1. layered antiperovskite Na<sub>4</sub>OI<sub>2</sub>(001) on rock-salt NaI(100): r²SCAN+rVV10 with HSE06 band edges VBM of Na<sub>4</sub>OI<sub>2</sub> relative to NaI 0.731 eV, CBM of Na<sub>4</sub>OI<sub>2</sub> relative to NaI -0.0131 eV
2. orthorhombic Ta<sub>3</sub>N<sub>5</sub>(110) on β-NaN<sub>3</sub>(01-12): r²SCAN+rVV10 with HSE06 band edges VBM of Ta<sub>3</sub>N<sub>5</sub> relative to NaN<sub>3</sub> 1.74 eV, CBM of Ta<sub>3</sub>N<sub>5</sub> relative to NaN<sub>3</sub> -1.26 eV
3. hexagonal NbSi<sub>2</sub>(0001) on top of cubic Rb<sub>2</sub>SnCl<sub>6</sub>(111): r²SCAN+rVV10 (remark: this method failed a lab check: work of separation) work of separation 1.03 J/m2
4. hexagonal AlN(10-10) on top of rhombohedral RbTbS<sub>2</sub>(10-11): r²SCAN+rVV10 work of separation 0.736 J/m2, minimum interfacial distance 2.28 Å, interface dipole barrier 1.25 eV
5. stannite Cu<sub>2</sub>CdGeTe<sub>4</sub>(001) on top of cubic Ge(100): r²SCAN+rVV10 work of separation 0.881 J/m2, minimum interfacial distance 2.36 Å, interface dipole barrier 0.119 eV
6. P-3m1 Zr5Te6(11-20) on R-3m Sb2Te2Se(0001): r²SCAN+rVV10 (remark: this method failed a lab check: work of separation) work of separation 0.649 J/m2
7. BaGa in contact with amorphous HfO<sub>2</sub>: r²SCAN with HSE06 band edges (remark: a learned potential made the glass; doubtful) Schottky barrier Φ<sub>p</sub> 4.59 eV
8. hexagonal Ru(0001) on top of η′-Cu<sub>6</sub>Sn<sub>5</sub>(100): r²SCAN+rVV10 work of separation 3.23 J/m2, minimum interfacial distance 2.49 Å, CPD 0.495 eV